Computed values

As measured, NaMnFe2(PO4)3 (C2/c) has a density of 3.62 g/cm³ (alluaudite, calculated from X-ray cell). We ran r²SCAN+U on NaMnFe2(PO4)3 [C2/c] and found that its G is 51.2 GPa, its modulus of elasticity in tension is 132 GPa, its Poisson's coefficient ν is 0.29, its mass per unit volume is 3.58 g/cm3, its bulk modulus (K) is 102 GPa and its universal anisotropy index (5G_V/GR + KV/KR − 6) is 0.44.
We ran r2SCAN meta-GGA on ScMnFeSi2 [I-4m2] and found that its number of electrons in occupied 3d states per Sc atom is 2.0, its scandium 3d band centre (filled states only, Fermi level at zero) is -2.23 eV, its number of electrons in occupied 3d states per Mn atom is 5.9, its manganese 3d band centre (filled states only, Fermi level at zero) is -2.44 eV, its number of electrons in occupied 3d states per Fe atom is 6.9 and its iron 3d band centre (filled states only, Fermi level at zero) is -2.43 eV.
When Zr6ZnS2 [Pnnm] is calculated with r2SCAN meta-GGA, the avg. Bader charge (Zr) is 0.83 e, the avg. Bader charge (Zn) is -1.68 e and the avg. Bader charge (S) is -1.66 e.
When LaYRuCu [F-43m] is calculated with r2SCAN meta-GGA, the number of electrons in occupied 5d states per La atom is 2.4, the lanthanum 5d band centre (filled states only, Fermi level at zero) is -2.29 eV, the number of electrons in occupied 4f states per La atom is 0.2, the lanthanum 4f band centre (filled states only, Fermi level at zero) is -1.67 eV, the number of electrons in occupied 4d states per Y atom is 2.0 and the yttrium 4d band centre (filled states only, Fermi level at zero) is -2.09 eV.
We ran r²SCAN+U on K4CeAc3O8 [R-3m] and found that its cell volume per atom is 19.6 Å³ per atom.
We ran r2SCAN meta-GGA on La3AlCrS7 [P6_3] and found that its avg. Bader charge (La) is 1.95 e, its avg. Bader charge (Al) is 2.35 e, its avg. Bader charge (Cr) is 1.19 e and its avg. Bader charge (S) is -1.34 e.
When rutile-type iron(II) fluoride is calculated with r²SCAN+U, the number of electrons in occupied 3d states per Fe atom is 6.1, the occupied Fe 3d band centre relative to the VBM is -3.24 eV, the number of electrons in occupied 2p states per F atom is 5.7 and the occupied F 2p band centre relative to the VBM is -5.42 eV.
We ran r²SCAN+rVV10 on NH4InCl4 [I41/a] and found that its mh* (ab plane) is 9.8 m_e and its mh* (∥ c) is 12 m_e.